Calculated properties

- a-Si₃N₄ surface at coverages of 4.3 nm⁻² for NH₂ and 4.3 nm⁻² for NH, surface N atom (bonded to 2 H and Si, and to Hf of the adsorbate; 0.1 Å above the adsorbate-free surface's top heavy atom) beside intact adsorbed Hf(OMe)4, coverage 0.86 per nm²: HSE06 ΔSCF on r2SCAN+rVV10 geometries (remark: its lab check passed, but had no case like this; one small patch, and a learned potential made the glass; the surface is metastable, as it has a lower form) core-level N 1s binding energy (from the vacuum level of the adsorbate-free surface, calibrated to one measured line) 403.45 eV, core-level N 1s binding-energy shift (relative to the substrate's own line) 2.38 eV
- (101) surface of α-cristobalite SiO₂ with a single-silanol density of 4.9 nm⁻², N atom (in C16H41N4Nb; bonded to C and Nb) of reacted Nb(NtBu)(NEt2)3 (turned into C16H41N4Nb (with H2 from the slab, on O)), coverage 0.61 per nm²: PBEsol ΔSCF on r2SCAN+rVV10 geometries (remark: its lab check passed, but had no case like this; other products may be lower) core-level N 1s binding energy (from the vacuum level of the adsorbate-free surface, calibrated to one measured line) 403.22 eV
- clean AlN(101̄0), surface N atom (bonded to 3 Al, and to Si of the adsorbate; 0.1 Å above the adsorbate-free surface's top heavy atom) beside reacted SiF4 (split into F3Si (on Al and N) and F (on Al)), coverage 1.08 per nm²: HSE06 ΔSCF on r2SCAN+rVV10 geometries (remark: its lab check passed, but had no case like this; other products may be lower) core-level N 1s binding energy (from the vacuum level of the adsorbate-free surface, calibrated to one measured line) 402.63 eV, core-level N 1s binding-energy shift (relative to the substrate's own line) 1.51 eV
- Si(100)-(2×1) slab with one NH₂ at the same end of every dimer in a row and one H at the opposite end, surface N atom (bonded to 3 H and Si; donating an H bond to Br, donating an H bond to N; level with the adsorbate-free surface's top heavy atom) beside reacted HBr (split into Br (with no bond to the surface) and H (on N)), coverage 0.85 per nm²: HSE06 ΔSCF on r2SCAN+rVV10 geometries (remark: its lab check passed, but had no case like this; other products may be lower) core-level N 1s binding energy (from the vacuum level of the adsorbate-free surface, calibrated to one measured line) 404.73 eV
- (111)-oriented TiN with O on every N site of the next growth layer and H attached to one of every three such O atoms, N atom (in C6H20N3Sn, which has no bond to the surface; bonded to 2 C and Sn) of reacted Sn(NMe2)4 (split into C6H20N3Sn (with H2 from the slab, with no bond to the surface) and C2H7N (with H from the slab, with no bond to the surface)), coverage 1.08 per nm²: r2SCAN ΔSCF on r2SCAN+rVV10 geometries (remark: its lab check passed, but had no case like this; an idealized termination; other products may be lower; the hole is probably overscreened in this small cell; a charge-transfer final state, so the main line may lie higher) core-level N 1s binding energy (from the Fermi level, calibrated to one measured line) 398.74 eV, core-level N 1s binding-energy shift (relative to the substrate's own line) 1.52 eV, final-state (screening) part of the N 1s shift (relative to the substrate's own line) 2.42 eV
- bare (0001) surface of α-Al₂O₃, N atom (in C2H6N; bonded to 2 C, and to Al of the surface) of reacted Ta(NMe2)5 (split into C8H24N4Ta (on Al and O) and C2H6N (on Al)), coverage 0.73 per nm²: r2SCAN ΔSCF on r2SCAN+rVV10 geometries (remark: its lab check passed, but had no case like this; other products may be lower) core-level N 1s binding energy (from the vacuum level of the adsorbate-free surface, calibrated to one measured line) 402.00 eV
- bare Ru(0001), N atom (bonded to 3 C, and to Ru of the surface) of intact adsorbed NMe3, coverage 0.99 per nm²: r2SCAN ΔSCF on r2SCAN+rVV10 geometries (remark: its lab check passed, but had no case like this) core-level N 1s binding energy (from the Fermi level, calibrated to one measured line) 400.14 eV
- bare Mo(110), N atom (in C5H15N2Si; bonded to 2 C and Si) of reacted SiMe2(NMe2)2 (split into C5H15N2Si (on Mo) and CH3 (on Mo)), coverage 0.89 per nm²: RPBE ΔSCF on r2SCAN+rVV10 geometries (remark: its lab check passed, but had no case like this; other products may be lower; the hole is probably overscreened in this small cell) core-level N 1s binding energy (from the Fermi level, calibrated to one measured line) 398.49 eV
- pristine Rh(111), N atom (bonded to 2 C and Si, and to Rh of the surface; one of 2 alike) of intact adsorbed SiH(NMe2)3, coverage 1.01 per nm²: PBEsol ΔSCF on r2SCAN+rVV10 geometries (remark: its lab check passed, but had no case like this; partly dissociated, with a bond stretched by over 18%; at best metastable, as a reacted form is lower) core-level N 1s binding energy (from the Fermi level, calibrated to one measured line) 398.38 eV
- pristine Ir(111), N atom (in C6H18HfN3; bonded to 2 C and Hf, and to Ir of the surface; one of 2 alike) of the adsorbed product of the step Hf(NMe2)4 → Hf(NMe2)3* + NMe2*, coverage 0.98 per nm²: RPBE ΔSCF on r2SCAN+rVV10 geometries (remark: its lab check passed, but had no case like this; the product may have lower forms) core-level N 1s binding energy (from the Fermi level, calibrated to one measured line) 398.63 eV
- hydroxylated monoclinic HfO2(-111), with 2.3 terminal OH and 2.3 bridging OH per nm², N atom (bonded to 2 C) of intact adsorbed 1,2,4-triazole, coverage 0.76 per nm²: HSE06 ΔSCF on r2SCAN+rVV10 geometries (remark: its lab check passed, but had no case like this) core-level N 1s binding energy (from the vacuum level of the adsorbate-free surface, calibrated to one measured line) 404.44 eV
- monoclinic ZrO2(010) between TiN(001) electrodes with 5.5 more O per nm², added N atom (bonded to 1 N at 1.37 Å, 2 Ti at 1.97 to 1.98 Å and 1 Zr at 2.31 Å; 0.7 Å outside the electrode's outer plane) at interstitial N (0.7 Å outside the electrode's outer plane) in a stack: r2SCAN ΔSCF (remark: atoms' shifts narrowly missed their lab check; one small model of the interface; includes a wider rearrangement of the stack) core-level N 1s binding energy (from the Fermi level, calibrated to one measured line) 397.32 eV, core-level N 1s binding-energy shift (relative to the mean line inside the electrode without the defect) 0.14 eV
- gaseous 1,1-dimethylhydrazine (Me2NNH2), N atom (bonded to N and 2 C), isolated molecule: PBEsol ΔSCF on r2SCAN+rVV10 geometries core-level N 1s binding energy (from the vacuum level, calibrated to one measured line) 405.72 eV, core-level N 1s binding-energy shift (relative to N bonded to 3 H in gaseous NH3) 0.20 eV
- (3OH + H₂O)/GaN(0001) with one adsorbate on each top-layer Ga: r2SCAN ΔSCF on r2SCAN+rVV10 geometries (remark: its lab check passed, but had no case like this; the slab has an unscreened polarization field; the surface is metastable, as it has a lower form) core-level N 1s binding energy (interior line, about 6 Å deep, from the vacuum level, calibrated to one measured line) 402.21 eV
- clean NiAl(110), N atom (bonded to 2 C and Si, and to Al of the surface) of intact adsorbed SiH2(NMe2)2, coverage 1.08 per nm²: RPBE ΔSCF on r2SCAN+rVV10 geometries (remark: its lab check passed, but had no case like this) core-level N 1s binding energy (from the Fermi level, calibrated to one measured line) 399.34 eV
- O-enriched TiN(001)/monoclinic HfO₂(010)/TiN(001) heterostructure (O excess of 7.5 nm⁻²), N atom (bonded to 4 Ti at 1.91 to 2.18 Å; 0.3 Å into the electrode from the electrode's outer plane) in a stack: r2SCAN ΔSCF (remark: atoms' shifts narrowly missed their lab check; one small model of the interface) core-level N 1s binding energy (from the Fermi level, calibrated to one measured line) 395.91 eV, core-level N 1s binding-energy shift (relative to the mean line inside the electrode) -1.15 eV